First-principles data

formula  symmetry  case  theory  remark  result
GaIn2Ir2NiTi3  Amm2  -  r2SCAN  -  field gradient Vzz (Ir) 22.2 ×10²¹ V/m²; field gradient's asymmetry (Ir) 0.38
PaCe2Sr3N6  C2/m  -  HSE06  -  sizes of the largest moments within atomic spheres (Ce) 0.90 μB
Bi3Ca2Sr3  P6_3/mcm  -  r²SCAN+rVV10  -  states at Fermi level with spin-orbit coupling 0.02 per eV per atom
ordered Ga0.5Al1.5O3  P-1  Mg_Ga  DD-RSH-CAM  further charges may be stable  transition level above valence band (+1/0) 1.85 eV; transition level below conduction band (+1/0) 5.96 eV